HSE06 predicts that Sn migration by the interstitial mechanism in CaF2 [Fm-3m] (fluorite-type, charge 0) (remark: r2SCAN's barrier changed by -0.34 eV from the smaller supercell to the larger, so it may not be converged in the cell's size) has a migration barrier (in all three dimensions) of 1.03 eV. r2SCAN predicts that Cr interstitial migration in hafnium(IV) oxide [Pca2_1] (polar orthorhombic, q = 0, unpaired electrons: 2) (remark: If the spin changes on the way, to 4 unpaired electrons, the barrier in r2SCAN could be as low as 1.75 eV; If the spin changes on the way, to 4 unpaired electrons, the barrier in HSE06 could be as low as 1.60 eV) has a migration barrier (along [0 0 1]) of 2.30 eV, a upper bound on the migration barrier (within the (0 1 0) plane) of 2.51 eV and a upper bound on the migration barrier (in all three dimensions) of 3.48 eV. HSE06 predicts that migration of the Na_Zn–V_Zn pair in zinc monoselenide (q = -3) (remark: The guest and the vacancy have formal charges of one sign, so they may repel, and be kept together only by the definition; In r2SCAN a form with the empty site further from the guest, or the host further rearranged, lies up to 0.2 eV below the lowest compact form; The r2SCAN search in 128 sites also met a path whose top is at only about 1.0 eV) has a migration barrier (in all three dimensions) of 1.18 eV. RPA+ on HSE06's orbitals predicts that H interstitial migration in tungsten(IV) selenide (bulk 2H, q = +1) (remark: this method missed its lab check) has a migration barrier (within the (0 0 1) plane) of 1.02 eV.